Simulation summary

Q: What does r2SCAN+rVV10 give for Ba₅P₄ in Pnma, #62?
A: The E(VB) − E(VB−1) is 0.00 eV.

Q: What does DFT (r2SCAN) give for SrB₁₂H₁₂ (strontium dodecahydro-closo-dodecaborate) in P31c, #159?
A: The E(VB) − E(VB−1) is 0.00 eV.

Task: estimate the r2SCAN+rVV10 result for Sn₂Tl₂S₃ in C2/c, #15.
Answer: E(VB) − E(VB−1) 0.00 eV

Q: What does DFT (r2SCAN) give for Sn₄Au₄ZrHf₂ in I4̄2m, #121?
A: The E(VB) − E(VB−1) is 0.43 eV.

Q: What does r2SCAN+U give for PdCo₂K₂O₆ in C2/m, #12?
A: The E(VB) − E(VB−1) is 0.16 eV.

Task: estimate the r2SCAN+rVV10 result for CdRbGeAs₂ in P1̄, #2.
Answer: E(VB) − E(VB−1) 0.30 eV

Q: What does DFT (r2SCAN) give for Bi₂SrO₄ in I4₁, #80?
A: The E(VB) − E(VB−1) is 0.10 eV.

Task: estimate the DFT (r2SCAN) result for MoBi₂O₆ in P4₂/mnm, #136.
Answer: E(VB) − E(VB−1) 0.20 eV

Q: What does DFT (r2SCAN) give for Ca3Th2ZrN6 in C2/m?
A: The E(VB) − E(VB−1) is 0.00 eV.

Task: estimate the DFT (r2SCAN) result for K₂SnF₆ (potassium hexafluorostannate) in P4₂/mnm, #136.
Answer: E(VB) − E(VB−1) 0.00 eV

Q: What does r2SCAN+rVV10 give for TiNaCsBr₆ in P312, #149?
A: The E(VB) − E(VB−1) is 0.00 eV.

Q: What does r2SCAN+rVV10 give for AgPrBaSe₂S in Cmcm, #63?
A: The E(VB) − E(VB−1) is 0.00 eV.